{"compound": "BaNiRhSn2", "space_group": "I-4m2", "method": "r2SCAN meta-GGA", "Ni–Sn nearest-neighbor distance [Å]": 2.58, "Rh–Sn nearest-neighbor distance [Å]": 2.58, "Ba–Sn nearest-neighbor distance [Å]": 3.66}
{"compound": "AgSn2Sb3", "space_group": "Cc", "method": "r²SCAN+rVV10", "EFG V_zz (Ag) [×10²¹ V/m²]": 3.06, "η of the EFG at Ag": 0.71}
{"compound": "cadmium metagermanate ilmenite", "space_group": "R-3", "method": "r2SCAN meta-GGA", "in-plane (ab) hole effective mass [mₑ]": 3.6, "m_h* along c [mₑ]": 2.3}
{"compound": "TiSnSb", "space_group": "Fddd", "method": "r2SCAN meta-GGA", "mean Bader charge on titanium atoms [e]": 1.05, "mean Bader charge on tin atoms [e]": -0.41, "mean Bader charge on antimony atoms [e]": -0.64}
{"compound": "UFe2Si2", "space_group": "I4/mmm", "method": "r2SCAN meta-GGA", "shear elastic modulus [GPa]": 36.7, "Young's modulus [GPa]": 100, "Poisson's coefficient ν": 0.36, "crystallographic density D_x [g/cc]": 8.63, "incompressibility K [GPa]": 123, "universal anisotropy index A^U": 8.9}
{"compound": "BaCa2Ag", "space_group": "Immm", "method": "r2SCAN meta-GGA", "Ca–Ag nearest-neighbor distance [Å]": 3.13, "Ba–Ag nearest-neighbor distance [Å]": 3.64}
{"compound": "La8Au2Zn", "space_group": "C2/m", "method": "r2SCAN meta-GGA", "width of the hyperbolic region [eV]": 0.00, "average interband dielectric loss factor ε″ over the 800–2500 nm band": 52}
{"compound": "KTi(SO4)2·H2O", "space_group": "P21/m", "method": "r²SCAN+U", "m_e*[010] [mₑ]": 1.4}
{"compound": "Ni3Sn-type Mn3Sn", "method": "r2SCAN meta-GGA", "unscreened Drude plasma frequency ħω_p [eV]": 1.93, "lowest bulk plasmon energy [eV]": 15.44, "plasmonic quality factor −ε_1/ε_2 at 633 nm": 0.08, "solar energy absorption of an opaque layer [%]": 44, "visible light transmission (VLT) through a 10 nm film [%]": 28, "average interband dielectric loss factor ε″ over the 800–2500 nm band": 40}
{"compound": "Ag5ZnAl2", "space_group": "Pbam", "method": "r2SCAN meta-GGA", "mean Bader charge on silver atoms [e]": -0.51, "mean Bader charge on zinc atoms [e]": 0.32, "mean Bader charge on aluminum atoms [e]": 1.12}
{"compound": "Ba2Au7Zn", "space_group": "P-4m2", "method": "r2SCAN meta-GGA", "mean Bader basin volume V_Bader of Ba [Å3]": 26.2, "mean Bader basin volume V_Bader of Au [Å3]": 24.7, "mean Bader basin volume V_Bader of Zn [Å3]": 17.0}
{"compound": "TiOCl (titanium(III) oxychloride)", "space_group": "Pmmn", "method": "r²SCAN+U+rVV10", "occupation n_3d per Ti atom": 2.2, "occupied Ti 3d band centre relative to the VBM [eV]": -3.03, "occupation n_2p per O atom": 5.0, "occupied O 2p band centre relative to the VBM [eV]": -4.90, "occupation n_3p per Cl atom": 5.4, "occupied Cl 3p band centre relative to the VBM [eV]": -3.66}
{"compound": "CaMnZr2N4", "space_group": "Cmcm", "method": "r2SCAN meta-GGA", "volume per atom [A^3/atom]": 12.8}
{"compound": "KCoAu3(CN)6", "space_group": "P312", "method": "r²SCAN shifted to the HSE06 gap", "long-wavelength index of refraction": 1.91, "optical permittivity ε_opt": 3.64, "index of refraction at 589 nm": 1.98, "static electronic birefringence": 0.108, "birefringence (λ = 589 nm)": 0.084, "Abbe's number": 15}
{"compound": "ScB3O6", "space_group": "C2", "method": "r²SCAN+SOC", "r2SCAN gap with SOC [eV]": 4.80}
{"compound": "Cs2TeSe8", "space_group": "P-1", "method": "r²SCAN+rVV10", "nearest-neighbour Se–Se distance [Å]": 2.34, "Te–Se nearest-neighbor distance [Å]": 2.82, "Cs–Se nearest-neighbor distance [Å]": 3.53}
{"compound": "K2Zn2Te2S", "space_group": "C2/m", "method": "r²SCAN+rVV10 shifted to the HSE06 gap", "n(589 nm) at 20° from c": 2.44, "index of refraction at 12° to the a-axis for a wavelength of 589 nm": 2.47, "refractive index n along [010] at λ = 589 nm": 2.63}
{"compound": "NbFe2Pt", "space_group": "P4/mmm", "method": "r2SCAN meta-GGA", "size of the spin moment per niobium atom with spin-orbit interaction included [Bohr magnetons]": 0.84, "size of the spin moment per iron atom with spin-orbit interaction included [Bohr magnetons]": 2.22, "net μ_spin (SOC) [μB per formula unit]": 2.94}
{"compound": "Cu12ZnAl3", "space_group": "P4/mmm", "method": "r2SCAN meta-GGA", "shear elastic modulus [GPa]": 46.3, "Young's modulus [GPa]": 126, "Poisson's coefficient ν": 0.36, "crystallographic density D_x [g/cc]": 7.84, "incompressibility K [GPa]": 150, "universal anisotropy index A^U": 5.8}
{"compound": "Cu2HgSnS4", "space_group": "Pmn21", "method": "r2SCAN meta-GGA", "ratio of bulk to shear moduli (K/G)": 2.81, "v_l [km s⁻¹]": 4.30, "transverse elastic wave velocity v_t [km s⁻¹]": 2.11, "mean sound velocity v_m [km s⁻¹]": 2.37, "Debye temperature (Θ_D) [K]": 255, "lower limit of lattice thermal conductivity [W/(m K)]": 0.62}
{"compound": "Ca3Pd8Bi", "space_group": "R3m", "method": "r2SCAN meta-GGA", "width of the hyperbolic region [eV]": 0.00, "average interband dielectric loss factor ε″ over the 800–2500 nm band": 37}
{"compound": "Cs3BiCl6 (cesium hexachlorobismuthate(III))", "space_group": "C2/c", "method": "r²SCAN shifted to the HSE06 gap+SOC", "direct absorption edge (α = 1 μm⁻¹) [eV]": 3.78, "calculated absorption threshold measured from the band-gap energy [eV]": 0.06, "direct absorption edge (α = 10 μm⁻¹) [eV]": 3.88, "α at 589 nm (direct transitions only) [per μm]": 0.00, "ideal PCE at 0.5 μm absorber thickness (direct transitions only) [%]": 0.4}
{"compound": "Sr2Mg4InSn3", "space_group": "P-4m2", "method": "r2SCAN meta-GGA", "R at λ = 450 nm [%]": 56, "R at λ = 550 nm [%]": 50, "R at λ = 633 nm [%]": 41, "R at λ = 650 nm [%]": 41}
{"compound": "K3Po2S", "space_group": "P-62m", "method": "r²SCAN+rVV10", "perceptual lightness L*": 68, "a*": -4, "CIE 1976 b* coordinate": 10, "chroma C*": 10}
{"compound": "Rb3Rh2IrSe6", "space_group": "C2/m", "method": "r2SCAN meta-GGA", "conduction-band effective mass [mₑ]": 0.38}
{"compound": "SrLa2Mn6Ge6", "space_group": "I4/mmm", "method": "r2SCAN meta-GGA", "remark": "metallic, and in good metals electrons carry most of the heat", "ratio of bulk to shear moduli (K/G)": 1.36, "v_l [km s⁻¹]": 4.76, "transverse elastic wave velocity v_t [km s⁻¹]": 2.90, "mean sound velocity v_m [km s⁻¹]": 3.20, "Debye temperature (Θ_D) [K]": 352, "lower limit of lattice thermal conductivity [W/(m K)]": 0.80}
{"compound": "CaLa2Ag3", "space_group": "P4/mmm", "method": "r2SCAN meta-GGA", "ω_p [eV]": 4.37, "rms electron group velocity at E_F [×10⁵ m/s]": 5.05, "ρ·λ [×10⁻¹⁶ Ω m²]": 13.7, "minimum unscreened plasma frequency [eV]": 3.71, "highest plasma frequency ω_p in any direction [eV]": 4.66, "resistivity–mean free path product along the best axis [×10⁻¹⁶ Ω m²]": 12.2}
{"compound": "La6AuSn2", "space_group": "P-62m", "method": "r2SCAN meta-GGA", "net magnetization [μ_B/atom]": 0.35}
{"compound": "Cu5Ge", "space_group": "Cmmm", "method": "r2SCAN meta-GGA", "remark": "metallic, and in good metals electrons carry most of the heat", "ratio of bulk to shear moduli (K/G)": 3.36, "v_l [km s⁻¹]": 4.85, "transverse elastic wave velocity v_t [km s⁻¹]": 2.24, "mean sound velocity v_m [km s⁻¹]": 2.52, "Debye temperature (Θ_D) [K]": 328, "lower limit of lattice thermal conductivity [W/(m K)]": 0.99}
{"compound": "BaAuSbTe3", "space_group": "P21/m", "method": "r²SCAN+rVV10", "effective hole mass parallel to b [mₑ]": 0.29, "hole effective mass along the a axis [mₑ]": 4.1, "hole effective mass m_h* normal to the (001) plane [mₑ]": 22}
{"compound": "KMgGaF6", "space_group": "Imma", "method": "r²SCAN shifted to the HSE06 gap", "long-wavelength index of refraction": 1.37, "optical permittivity ε_opt": 1.88, "index of refraction at 589 nm": 1.38, "static electronic birefringence": 0.003, "birefringence (λ = 589 nm)": 0.004, "Abbe's number": 110}
{"compound": "Ag6RhBr12", "space_group": "R-3", "method": "r²SCAN+rVV10", "volume per atom [A^3/atom]": 26.1}